wurtzite AlN in #186, substitutional hafnium impurity at the aluminum site neighboring a substitutional magnesium impurity at the aluminum site, charge +1, spin 1/2, about Cs symmetry, nucleus: Al with 4 N at 1.87 to 1.91 Å, 1.91 Å from the atom with the most spin, mean of 2 alike | hybrid DFT (HSE06) (remark: the isotropic part lacks core polarization) | a_iso(²⁷Al) -26.2 MHz | ²⁷Al dipolar hyperfine coupling b (A∥ = a_iso + 2b) 1.04 MHz
rutile (TiO2), substitutional aluminum impurity at the titanium site neighboring a substitutional fluorine impurity at the oxygen site, charge -1, spin 1/2, about C1 symmetry, nucleus: Al with 5 O at 1.87 to 1.95 Å and 1 F at 1.91 Å, part of the defect, 3.48 Å from the atom with the most spin | hybrid DFT (HSE06) (remark: the isotropic part lacks core polarization) | a_iso(²⁷Al) 0.10 MHz | ²⁷Al dipolar hyperfine coupling b (A∥ = a_iso + 2b) 0.36 MHz
hexagonal La2O3 in P-3m1, Al on La's site next to Sr on La's site, charge 0, spin 1/2, about C1 symmetry, nucleus: Al with 4 O at 1.79 to 1.81 Å, part of the defect, 3.36 Å from the atom with the most spin | PBEsol on HSE06 geometries (remark: a lower, rearranged state exists; the isotropic part lacks core polarization) | a_iso(²⁷Al) -6.00 MHz | ²⁷Al dipolar hyperfine coupling b (A∥ = a_iso + 2b) 0.43 MHz
α-Al2O3, substitutional hafnium impurity at the aluminum site neighboring a substitutional silicon impurity at the aluminum site, charge +1, spin 1/2, about C3 symmetry, nucleus: Al with 6 O at 1.83 to 2.05 Å, 3.37 Å from the atom with the most spin, mean of 3 alike | r2SCAN on HSE06 geometries (remark: this charge is never the stable one; the isotropic part lacks core polarization) | a_iso(²⁷Al) 3.95 MHz | ²⁷Al dipolar hyperfine coupling b (A∥ = a_iso + 2b) 0.49 MHz
cubic Y2O3 in #206, substitutional aluminum impurity at the yttrium site neighboring a substitutional nitrogen impurity at the oxygen site, charge 0, spin 1/2, on the Y site with 6 O at a mean 2.28 Å, about C1 symmetry, nucleus: Al with 3 O at 1.84 to 1.88 Å and 1 N at 1.95 Å, part of the defect, 1.95 Å from the atom with the most spin | hybrid DFT (HSE06) (remark: the isotropic part lacks core polarization) | a_iso(²⁷Al) -35.3 MHz | ²⁷Al dipolar hyperfine coupling b (A∥ = a_iso + 2b) -0.69 MHz
ordered Hf0.5Zr0.5O2 in #7, substitutional aluminum impurity at the hafnium site neighboring a substitutional tungsten impurity at the hafnium site, polar orthorhombic phase, Hf and Zr in alternate (001) planes, charge 0, spin 1/2, about C1 symmetry, nucleus: Al with 6 O at 1.89 to 2.13 Å, part of the defect, 3.76 Å from the atom with the most spin | hybrid DFT (HSE06) (remark: the isotropic part lacks core polarization) | a_iso(²⁷Al) -0.28 MHz | ²⁷Al dipolar hyperfine coupling b (A∥ = a_iso + 2b) 0.37 MHz
quartz-type GeO2, substitutional aluminum impurity at the germanium site, charge 0, spin 1/2, about C1 symmetry, nucleus: Al with 4 O at 1.70 to 1.87 Å, part of the defect, 1.87 Å from the atom with the most spin | PBEsol on HSE06 geometries (remark: HSE06, which gave the structure, may spread the hole too far; the isotropic part lacks core polarization) | a_iso(²⁷Al) -25.0 MHz | ²⁷Al dipolar hyperfine coupling b (A∥ = a_iso + 2b) 0.33 MHz
baddeleyite-type HfO2, substitutional aluminum impurity at the hafnium site neighboring a substitutional indium impurity at the hafnium site, charge -1, spin 1/2, about C1 symmetry, nucleus: Al with 6 O at 1.84 to 2.18 Å, part of the defect, 1.87 Å from the atom with the most spin | PBEsol on HSE06 geometries (remark: this charge is never the stable one; the isotropic part lacks core polarization) | a_iso(²⁷Al) -12.7 MHz | ²⁷Al dipolar hyperfine coupling b (A∥ = a_iso + 2b) 0.85 MHz
zircon-type HfSiO4, substitutional aluminum impurity at the silicon site neighboring a substitutional titanium impurity at the hafnium site, charge +2, spin 3/2, about C1 symmetry, nucleus: Al with 4 O at 1.69 to 1.81 Å, part of the defect, 1.81 Å from the atom with the most spin | PBEsol on HSE06 geometries (remark: the isotropic part lacks core polarization) | a_iso(²⁷Al) -11.8 MHz | ²⁷Al dipolar hyperfine coupling b (A∥ = a_iso + 2b) -0.32 MHz